Computed values

At the HSE06 on r²SCAN geometries level, an In atom (bonded to 6 O at 2.10 to 2.28 Å) in amorphous In-Zn oxide (In:Zn = 2:1) (defect-free, quenched sample 6) (remark: such values missed their lab check, which had only other elements; a learned potential made the glass) shows a C_Q (e²qQ/h) of ¹¹⁵In of 93 MHz.
According to r²SCAN+rVV10, a Janus monolayer of SnS-type Ge2SSe with the GeS half above and the GeSe half below (uniform polarization reversal at fixed lattice) (remark: not checked against measurements; the gap closes away from the polar form, so it's sensitive to the k-mesh) has a switching barrier Eb of 594.57 meV per 4-atom cell.
At the ωB97M-V//ωB97X-D3(BJ) level, gaseous LaCl3(PMe3) (name: trichloro(trimethylphosphine)lanthanum) shows a root-mean-square radius of the orbital emptied on vertical ionisation of 2.1 Å.
According to ωB97X-D3(BJ), the gas-phase protolysis Si(CH3)3(N(CH3)2) + CH3CH2OH → Si(CH3)2(N(CH3)2)(OCH2CH3) + CH4 has a R_Si–C (reacting bond in reactant 1) of 1.87 Å, a Mayer bond index for the Si-C bond that reacts in the first reactant of 1.13, a Hirshfeld charge q_Si in reactant 1 of 0.41 e, a H–O interatomic distance for the bond undergoing reaction in the second reactant of 0.96 Å and a H-O Mayer BO (reacting bond, reactant 2) of 0.98.
At the optB88-vdW on rev-vdW-DF2 geometries level, an ordered monolayer of the phosphonic acid C6H6F9O3P (R-PO(OH)2 → RPO3H* + H*, R = 1H,1H,2H,2H-perfluorohexyl, H* on a surface anion) on bare monoclinic HfO2(001) substrate (coverage 2.53 molecules nm⁻², 2 per surface cell) (remark: this kind of calculation missed its lab check; such changes were mostly too negative; the surface may rebuild to a lower form; protons moved, so the layer isn't quite the equation's product; includes a rearrangement of the surface) shows a work function shift relative to the uncoated surface, from the vacuum potential step in the absence of band bending of -1.11 eV.
According to r²SCAN + T-matrix and Boltzmann transport, a vanadium-for-indium substitution in ZB indium monoarsenide (charge state 0, 2 unpaired spins, defect concentration 1e20 cm⁻³) (remark: this method missed its lab check; leaves out scattering by the defect's spin or reorientation; the host's gap nearly or wholly closes in this functional) has a phonon thermal conductivity at 200 K of 26.7 W/m-K, a phonon thermal conductivity at 400 K of 13.5 W/m-K and a phonon thermal conductivity at 600 K of 8.65 W/m-K.
At the r2SCAN level, cadmium(II) telluride (F-43m) (hydrostatic tensile loading) shows an elastic strain energy per atom at an average linear strain of 0.8% of 2.5 meV per atom, an elastic strain energy per atom at an average linear strain of 2% of 14.8 meV per atom, an elastic strain energy per atom at an average linear strain of 4% of 55.3 meV per atom, an elastic strain energy per atom at an average linear strain of 6% of 116.1 meV per atom, an elastic strain energy per atom at an average linear strain of 8% of 192.9 meV per atom and an elastic strain energy per atom at an average linear strain of 10% of 282.0 meV per atom.
According to LAK on r²SCAN geometries, an O atom (bonded to 1 In and 3 Zn; 2.63 Å from the defect) at an O vacancy holding two H (charge 0; as two H on metals; the missing O was bonded to 3 In and 1 Zn; nearest metals In at 2.0 Å, In at 2.1 Å, Zn at 2.5 Å, In at 2.6 Å and Zn at 3.2 Å) in amorphous oxide with a metal composition of In:Ga:Zn = 2:1:3 (remark: such values missed their lab check; a learned potential made the glass) has a nuclear quadrupole coupling constant C_Q of ¹⁷O of 2.12 MHz.
According to DD-r²SCAN, a hydrogen interstitial defect (H_i) in zircon-type ZrSiO4 (overall spin moment 1 μB when the defect charge is 0, 0 μB when it is -1, metastable arrangement when it is 0) (remark: one charge is never the lowest (negative U); one vibration describes it poorly; such values missed their lab check) has a Huang–Rhys factor for lattice relaxation after the charge-state change -1 → 0, evaluated in charge state 0 of 46, a ħω_eff, charge state q = 0, along the 0/-1 configuration coordinate of 43 meV, a Huang–Rhys factor for lattice relaxation after the charge-state change 0 → -1, evaluated in charge state -1 of 46, a ħω_eff, charge state q = -1, along the 0/-1 configuration coordinate of 55 meV and a PL FWHM (0 K, hole capture, initial charge -1) of 0.69 eV.
At the rev-vdW-DF2 level, the reaction Rh(CF3C(O)CC(CF3)O)(CO)2* → Rh(CO)2* + CF3C(O)CC(CF3)O* on Rh(100) (remark: this method missed its lab check; only an estimate, as no saddle converged) shows an activation barrier relative to the adsorbed reactant of 0.56 eV.
At the PBEsol ΔSCF on r²SCAN+rVV10 geometries level, a surface Ti atom (bonded to 9 Ti, and to C of the adsorbate; level with the adsorbate-free surface's top heavy atom) beside reacted SiMe3(NMe2) (split into C5H14NSi (on Ti) and H (on Ti)) on bare Ti(0001) (coverage 0.84 per nm²) (remark: its lab check passed, but had no case like this; other products may be lower) shows a Ti 2p3/2 core-level binding energy relative to EF (calibrated against one experimental peak) of 453.69 eV and a Ti 2p3/2 BE shift from the substrate signal of -0.04 eV.
At the harmonic transition-state theory on RPBE//rev-vdW-DF2 level, the reaction Hf(cyclo[CCHCHCHCH])(N(CH3)2)3* → Hf(N(CH3)2)3* + cyclo[CCHCHCHCH]* on Si-terminated HfSi(210) (axes b < c < a) (remark: an adsorbate's ring lies on the surface, and has nearly left its metal) shows a log10 of the forward rate constant in s⁻¹ at 200 °C of 1.0, a log10 of the forward rate constant in s⁻¹ at 300 °C of 2.9 and a log10 of the forward rate constant in s⁻¹ at 400 °C of 4.2.